DFT results

At the DFT (PBEsol) level, BaSr2Ca4 (space group P3m1) shows a wavenumber of the lowest-lying optical phonon at the Brillouin zone centre (negative if imaginary) of 19.81 cm⁻¹.

At the DFT (PBEsol) level, TiTaAl (space group P63/mmc) shows a wavenumber of the lowest-lying optical phonon at the Brillouin zone centre (negative if imaginary) of 117.8 cm⁻¹.

At the DFT (PBEsol) level, CaMnRhP2 (space group I-4m2) shows a wavenumber of the lowest-lying optical phonon at the Brillouin zone centre (negative if imaginary) of 182.6 cm⁻¹.

According to MACE-MPA-0 (machine-learned potential), FeIr2 (space group C2/m) (remark: not the ground state) has a wavenumber of the lowest-lying optical phonon at the Brillouin zone centre (negative if imaginary) of 95.43 cm⁻¹.

At the DFT (PBEsol) level, Zr8CN2 (space group C2/m) shows a wavenumber of the lowest-lying optical phonon at the Brillouin zone centre (negative if imaginary) of 44.96 cm⁻¹.

According to SevenNet-0 (machine-learned potential), Li3NbO4 (space group Pmn21) has a wavenumber of the lowest-lying optical phonon at the Brillouin zone centre (negative if imaginary) of 112.2 cm⁻¹.

At the PET-MAD-S 1.6 (machine-learned potential) level, VPd3Cu2 (space group P4/mmm) shows a wavenumber of the lowest-lying optical phonon at the Brillouin zone centre (negative if imaginary) of 83.96 cm⁻¹.

At the DFT (PBEsol) level, IrSn4 (space group P4/nbm) shows a wavenumber of the lowest-lying optical phonon at the Brillouin zone centre (negative if imaginary) of 51.77 cm⁻¹.

At the r²SCAN+rVV10 level, InSbTe2 (space group P21/m) shows a wavenumber of the lowest-lying optical phonon at the Brillouin zone centre (negative if imaginary) of 14.68 cm⁻¹.

According to DFT (PBEsol), MnTi2S4 (space group C2/m) has a wavenumber of the lowest-lying optical phonon at the Brillouin zone centre (negative if imaginary) of 153.6 cm⁻¹.

According to PET-MAD-S 1.6 (machine-learned potential), CaPdGe (space group P21/c) has a wavenumber of the lowest-lying optical phonon at the Brillouin zone centre (negative if imaginary) of 58.32 cm⁻¹.

According to PET-MAD-S 1.6 (machine-learned potential), Ca2Pt2GaSn3 (space group Cm) has a wavenumber of the lowest-lying optical phonon at the Brillouin zone centre (negative if imaginary) of 60.57 cm⁻¹.

According to PET-OMAD-S (machine-learned potential), Zr2TiN (space group Immm) has a wavenumber of the lowest-lying optical phonon at the Brillouin zone centre (negative if imaginary) of 151.2 cm⁻¹.

According to DFT (PBEsol), Mn2Zr2CGe2 (space group I4/mmm) has a wavenumber of the lowest-lying optical phonon at the Brillouin zone centre (negative if imaginary) of 113.8 cm⁻¹.

At the DFT (PBEsol) level, Rh2Pt3 (space group I4/mmm) shows a wavenumber of the lowest-lying optical phonon at the Brillouin zone centre (negative if imaginary) of 75.51 cm⁻¹.

At the DFT (PBEsol) level, Pt5Cu4 (space group I4/mmm) shows a wavenumber of the lowest-lying optical phonon at the Brillouin zone centre (negative if imaginary) of 83.67 cm⁻¹.